DFT results

WTaGe (space group P4/nmm) by DFT (LDA) -> near-Fermi-level density of states (DOS, window half-width ≈ 0.2 eV) 0.663 states/eV per atom
ordered Ga₀.₅Al₀.₅As₀.₅Sb₀.₅ (space group Pmm2), biaxial ε∥ = -0.8%, (001) plane by DFT-PBEsol -> strain energy per atom 1.003 meV per atom, average in-plane stress (σxx + σyy)/2 (tensile > 0) -0.777 GPa
VRuPtAu (space group Pmmm), +3% biaxial strain in the (100) plane by r2SCAN+D3(BJ)-ATM (remark: doubtful) -> near-Fermi-level density of states (DOS, window half-width ≈ 0.2 eV) 0.734 states/eV per atom, average band velocity magnitude at EF 3.184 10⁵ m/s, electron spin polarization in an energy window around EF 75.69 %, maximum atom-resolved spin moment 1.677 μ_B, strain energy per atom 20.68 meV per atom, average in-plane stress (σxx + σyy)/2 (tensile > 0) 6.928 GPa
rhodium(III) bromide (space group C2/m), under 2 GPa pressure by r2SCAN+D3(BJ) -> mean atomic volume 24.3 Å^3/atom